Simulation summary

compound  method  remark  result
cubic NaCl(100) on a cubic Na₂S(111) substrate  r2SCAN+rVV10 with HSE06 band edges  -  valence-band edge of NaCl above that of Na₂S -2.55 eV; conduction-band edge of NaCl above that of Na₂S 0.551 eV
δ-ZnCl₂(110) on a wurtz-stannite Cu₂CdSiS₄(110) substrate, coincidence cell 2  r2SCAN+rVV10 with HSE06 band edges  -  valence-band edge of ZnCl₂ above that of Cu₂CdSiS₄ -2.78 eV; conduction-band edge of ZnCl₂ above that of Cu₂CdSiS₄ 0.434 eV
P63mc BeO(10-10) on Pm-3m Mg3NF3(100)  r2SCAN+rVV10 with HSE06 band edges  -  valence-band edge of BeO above that of Mg₃NF₃ -1.35 eV; conduction-band edge of BeO above that of Mg₃NF₃ 2.76 eV
rock-salt NaI(100) on a triclinic Ca₂V₂O₇(101) substrate  r2SCAN+rVV10 with HSE06 band edges  -  valence-band edge of NaI above that of Ca₂V₂O₇ 1.70 eV; conduction-band edge of NaI above that of Ca₂V₂O₇ 1.65 eV
tetragonal ZnGa₂S₄(100) on a hexagonal CdSe(112̄0) substrate  r2SCAN+rVV10 with HSE06 band edges  -  valence-band edge of ZnGa₂S₄ above that of CdSe -1.88 eV; conduction-band edge of ZnGa₂S₄ above that of CdSe 0.232 eV
P-4m2 AlInAs2(100) [zincblende (110)] on P42/mnm FeGa3(001)  r2SCAN+rVV10 with HSE06 band edges  -  valence-band edge of AlInAs₂ above that of FeGa₃ -0.375 eV; conduction-band edge of AlInAs₂ above that of FeGa₃ 0.102 eV
SiO₂(100) [P4₁2₁2] on a rhombohedral KLuS₂(101̄4) substrate  r2SCAN+rVV10 with HSE06 band edges  -  valence-band edge of SiO₂ above that of KLuS₂ -2.62 eV; conduction-band edge of SiO₂ above that of KLuS₂ 1.66 eV
cubic NaCl(100) on a rhombohedral RbTmS₂(101̄1) substrate  r2SCAN+rVV10 with HSE06 band edges  4f levels left out  valence-band edge of NaCl above that of RbTmS₂ -2.18 eV; conduction-band edge of NaCl above that of RbTmS₂ 1.33 eV